Computed values

formula  space group  case  theory  remark  result  experimental value
Sc$_{2}$STe$_{2}$  Cm, no. 8  two-dimensional structure, 2 layers  LDA  doubtful: the k-points may have missed a band edge, or a crossing of bands  electron affinity 5.07 eV  -
Pt$_{2}$MoSi$_{3}$  Pmc2$_{1}$, no. 26  Ag$_{Pt}$ (10-fold site), 1 in 8  r²SCAN  -  density of states within about 0.4 eV of the Fermi level 0.239 states/eV per atom  -
Mg3Tl4Al2  C2/m  -  GGA-PBEsol  -  formation energy 0.08 eV per atom  -
YSc2RhAl3Si2  Amm2  neutral Y-on-Al antisite (site 2 of 2), 36-atom cell  HSE  -  density of states within about 0.4 eV of the Fermi level 0.294 states/eV per atom  -
HgFeO  C2/m, no. 12  -  HSE  -  calculated band gap 0.00 eV  -
WTa$_{2}$C$_{3}$(001) surface  I4/mmm, no. 139  13.2 Å film  HSE03  doubtful: it includes the strain energy of another functional's geometry  surface energy 1.37 J/m²  -
Ag5Se2S  Imm2  (100) surface, 6.6 Å film  GGA-PBEsol  -  mean distance to the nearest neighbour 2.515 Å; distance between the film's outermost nuclei 5.068 Å; shortest distance between two atoms 2.414 Å  -
SrBaO$_{2}$  Cmmm, no. 65  -  GGA-PBEsol  doubtful: two programs disagree under PBEsol  volume 24.3 Å³ per atom  -
A15 RhCr$_{3}$  Pm-3n, no. 223  Ru$_{Rh}$, 1 in 8  GAM  -  density of states within about 0.4 eV of the Fermi level 1.465 states/eV per atom  -
SnFe$_{3}$(10-10) surface  P6$_{3}$/mmc, no. 194  9.3 Å film  HSE  -  calculated band gap 0.00 eV  -
AlAg(100) surface  P4/nmm, no. 129  5.7 Å film  r²SCAN  -  calculated band gap 0.00 eV  -
Cr23C6  Fm-3m  -  LDA  doubtful: it includes the strain energy of another functional's geometry  formation energy -0.13 eV per atom  formation enthalpy -87.2 kcal/mol (298 K)
SnCs$_{2}$Cl$_{3}$Br(100) surface  I4mm, no. 107  5.5 Å film  HSE  -  mean distance to the nearest neighbour 2.932 Å; distance between the film's outermost nuclei 2.643 Å; shortest distance between two atoms 2.573 Å  -
Al$_{5}$As$_{3}$Sb$_{2}$  R3m, no. 160  neutral Al$_{Sb}$ (site 2 of 2), 40-atom cell  r²SCAN  -  mean outward shift of the defect site's first shell of neighbours -0.053 Å; largest shift of a host atom 0.105 Å  -
Cu$_{4}$Au$_{5}$  -  thin (001)-oriented layer, about 7 Å thick  HSE  doubtful  work function 4.58 eV  -
Ga$_{3}$InN$_{2}$As$_{2}$(010) surface  Cm, no. 8  9.0 Å film  GGA-PBEsol  -  electron affinity 4.39 eV  -